DFT results

formula & system & functional & remark & result \\
\hline
methylated amorphous SiO2 (a model of SiOCH), with 2.8 Si-CH3 and 1.4 OH per nm² & (dimethylamino)trimethylsilane adsorbed, 1.45 nm² cell, gas at 10 Pa & transition-state theory on r²SCAN+rVV10 & not checked against measurements; one patch of a glass that a learned potential made; the slab may have a lower form & base-10 logarithm of the equilibrium fractional coverage of the intact adsorbate at 250 °C, without reactions -6.7 \\
amorphous Si3N4 with 4.3 NH2 and 4.3 NH per nm² & MoCl5 adsorbed on a full inhibitor layer of benzoic acid (bound by PhCOOH + NH2* → C7H5O2* + NH3; 4.3 per nm²), less one molecule per cell,, 1.16 nm² cell, gas at 10 Pa & transition-state theory on HSE06-D3(BJ)//r²SCAN+rVV10 & not checked against measurements; its electronic state is in doubt; one patch of a glass that a learned potential made; the slab has a lower form; with estimated vibrations & base-10 logarithm of the equilibrium fractional coverage of the intact adsorbate at 400 °C, without reactions -8.6 \\